DFT results

1. low-density a-InGaZnO₄ (ρ = 5.53 g/cm³), O atom (of a hydroxyl; neighbours Zn at 1.87 Å (which has 4 O), Zn at 1.93 Å (4 O); H at 0.989 Å; 0.99 Å from the defect) at interstitial H (charge +1; as a hydroxyl; nearest metals Zn at 2.4 Å, Zn at 2.5 Å, Zn at 2.7 Å, In at 3.1 Å and Ga at 3.4 Å): r2SCAN with half a core hole (remark: such values missed their lab check; a learned potential made the glass; includes a lasting rearrangement of the glass) shift of the onset of the O K-edge absorption (relative to the same atom without the defect) 1.73 eV, shift of the centroid of the O K-edge absorption (relative to the same atom without the defect) 1.67 eV